the Bethe-Salpeter equation (on r²SCAN's bands) run on tetragonal scheelite BiVO4 (I41/a) finished: S1 exciton binding energy (BSE) = 0.317 eV, splitting between the lowest singlet and the lowest bright exciton = 0.000 meV, total oscillator strength per unit volume of the lowest-energy bright exciton = 4.32 per nm³, oscillator strength of the first bright exciton along its strongest polarization direction = 6.5 per nm³, E(S1) − E(T1) = 56.4 meV
the Bethe-Salpeter equation (on r²SCAN's bands) run on Cs2W2O7 (R-3m), gap: G0W0 finished: S1 exciton binding energy (BSE) = 3.294 eV, splitting between the lowest singlet and the lowest bright exciton = 320 meV, energy difference ΔE between the first non-dark singlet state and the lowest singlet state = 0.000 meV, total oscillator strength per unit volume of the lowest-energy bright exciton = 0.21 per nm³, oscillator strength of the first bright exciton along its strongest polarization direction = 0.6 per nm³, E(S1) − E(T1) = 473.4 meV
the Bethe-Salpeter equation (on r²SCAN's bands) run on 6R-PbI2 (R-3m) finished: S1 exciton binding energy (BSE) = 0.151 eV, energy difference ΔE between the first non-dark singlet state and the lowest singlet state = 0.000 meV, E(S1) − E(T1) = 58.1 meV; vs measured: PbI2 (2H, P-3m1): exciton binding energy 63 meV (single crystal, ground-state exciton, derived with hydrogenic model, magneto-absorption diamagnetic shift)
the Bethe-Salpeter equation (on r²SCAN's bands) run on LuHO (F-43m) finished: S1 exciton binding energy (BSE) = 0.686 eV, energy difference ΔE between the first non-dark singlet state and the lowest singlet state = 0.000 meV
the Bethe-Salpeter equation (on r²SCAN's bands) run on YSeF (Pnma) finished: S1 exciton binding energy (BSE) = 0.519 eV, splitting between the lowest singlet and the lowest bright exciton = 0.000 meV, total oscillator strength per unit volume of the lowest-energy bright exciton = 0.66 per nm³, E(S1) − E(T1) = 127.1 meV
the Bethe-Salpeter equation (on r²SCAN's bands) run on Ag2ScGaF12 (P-1) finished: S1 exciton binding energy (BSE) = 1.473 eV, offset of the lowest optically bright exciton above S1 = 516 meV, total oscillator strength per unit volume of the lowest-energy bright exciton = 0.84 per nm³, oscillator strength of the first bright exciton along its strongest polarization direction = 2.5 per nm³, E(S1) − E(T1) = 526.9 meV
the Bethe-Salpeter equation (on r²SCAN's bands) run on MgAl4O7 (R-3), gap: G0W0 finished: S1 exciton binding energy (BSE) = 1.140 eV, splitting between the lowest singlet and the lowest bright exciton = 384 meV, energy difference ΔE between the first non-dark singlet state and the lowest singlet state = 0.000 meV, total oscillator strength per unit volume of the lowest-energy bright exciton = 2.48 per nm³, oscillator strength of the first bright exciton along its strongest polarization direction = 3.7 per nm³, E(S1) − E(T1) = 335.6 meV
the Bethe-Salpeter equation (on r²SCAN's bands) run on beta-LiAlH4, gap: HSE06 finished: S1 exciton binding energy (BSE) = 0.567 eV, splitting between the lowest singlet and the lowest bright exciton = 293 meV, total oscillator strength per unit volume of the lowest-energy bright exciton = 0.66 per nm³, oscillator strength of the first bright exciton along its strongest polarization direction = 2.0 per nm³, E(S1) − E(T1) = 173.2 meV